DFT (PBE) run on ordered In0.5Ga0.5P0.75Sb0.25 (Amm2) finished: ρ_calc = 4.690 g/cm3, mean nearest-neighbor separation = 2.495 Å, cell length a = 4.179 Å, cell length b = 8.309 Å, c = 11.90 Å, average distance from the P site to its 4 nearest neighbors = 2.527 Å
DFT (r2SCAN) run on Hf2ZrSiO8 (R3m) finished: ρ_calc = 8.259 g/cm3, mean nearest-neighbor separation = 2.037 Å, cell length a = 3.574 Å, c = 32.96 Å, average distance from the Si site to its 8 nearest neighbors = 2.020 Å